Computed values

We ran r2SCAN+rVV10 on KSr₂I₄Br [I4/mcm] and found that its atomic volume is 37.4 Å^3/atom.
When Ni₃UO₆ [C2/m] is calculated with r2SCAN+rVV10, the atomic volume is 11.1 Å^3/atom.
We ran r2SCAN on Ho₃Hg [P2₁/m] and found that its atomic volume is 28.1 Å^3/atom.
We ran r2SCAN+U+rVV10 on CdI2-type VI₂ [P3̄m1] and found that its atomic volume is 32.6 Å^3/atom.
When RbMnCl₄ [Amm2] is calculated with r2SCAN+U+rVV10, the atomic volume is 28.2 Å^3/atom.
We ran r2SCAN+rVV10 on MgSn₂Cl₆ [R3̄] and found that its atomic volume is 26.5 Å^3/atom.
When UPdBi [P6₃mc] is calculated with r2SCAN, the atomic volume is 24.9 Å^3/atom.
We ran r2SCAN+rVV10 on DySBr [Pmmn] and found that its atomic volume is 28.9 Å^3/atom.